DFT results

MoFeGe [F-43m, no. 216] / HSE06 / theoretical band-gap energy: 0.55 eV
LiCr2F6 [Pc, no. 7] / r2SCAN+U / net magnetic moment μ: 0.78 Bohr magnetons per atom
NaNdSeS [R3m, no. 160] / r2SCAN+rVV10 / V/N: 25.4 Å³ per atom
Li2PbMoCl8 [P-1, no. 2] / r2SCAN+U+rVV10 / theoretical direct band gap: 1.05 eV / theoretical Eg^SOC: 0.99 eV
Y4C2As [Cmcm, no. 63] / r2SCAN / elastic constant C44: 55.8 GPa / elastic constant C55: 70.4 GPa / elastic constant C66: 79.1 GPa
Y3Zn [Immm, no. 71] / r2SCAN / elastic constant C44: 25.9 GPa / elastic constant C55: 38.4 GPa / elastic constant C66: 37.0 GPa
WAl [Fd-3m, no. 227] / r2SCAN / ε2^inter(0.5 eV): 68 / ε2^inter(0.75 eV): 53 / ε2^inter(1 eV): 41 / ε2^inter(1.25 eV): 30 / ε2^inter(1.5 eV): 28 / ε2^inter(2 eV): 28
Li2PuAlH8 [P-1] / HSE06 / theoretical band-gap energy: 0.61 eV
Ca2ScAlS5 [Cmc2_1, no. 36] / r2SCAN / elastic constant C44: 30.6 GPa / elastic constant C55: 35.7 GPa / elastic constant C66: 36.1 GPa
BaAgBSe3 [C2/m, no. 12] / r2SCAN+rVV10 / energy offset between the first and second valence bands: 0.05 eV
2H-VTe2 [P6_3/mmc, no. 194] / r2SCAN+rVV10 / elastic constant C11: 84.7 GPa / elastic constant C12: 31.0 GPa / elastic constant C13: 31.0 GPa / elastic constant C33: 30.4 GPa / elastic constant C44: 15.8 GPa
CaLa2S2F4 [I4/mmm] / r2SCAN / basal-plane hole effective mass: 0.56 mₑ / c-axis hole effective mass: 30 mₑ